compound & space group & method & result & observed \\
\hline
ZrBr4 & P2/c & r²SCAN+D3(BJ) & unit-cell edge length a 6.702 Å; b 7.803 Å; c 6.565 Å; D_calc 4.198 g/cc; mean nearest-neighbor separation 2.550 Å; β (conventional cell) 108.8 deg & ZrBr4 (phase not stated): density 3.98 g/cm³ (cubic) \\
WTaCuAl5 & P4/mmm & DFT (PBEsol) & density of states within about 0.2 eV of the Fermi energy 0.382 states/eV per atom & - \\